With a mean-field microkinetic model on RPBE//rev-vdW-DF2 (worse than guessing on published processes), we obtain for thermal ALD of Ru on Ru(0001) from Ru(Me-amd)2(CO)2, then (CH3)2NNH2 (doses: 10 Pa for 2 s then 100 Pa for 10 s, with 5 s purges, Me-amd: N,N'-dimethylacetamidinate) (remark: this model missed its lab check; the model has no sink for the precursor's carbon, so any that stays limits growth; no growth of Ru; that may be false, as this functional puts deposition too far uphill) a net Ru growth per cycle (300 °C) of 0.00 atoms/nm² and a net Ru growth per cycle (400 °C) of 0.00 atoms/nm².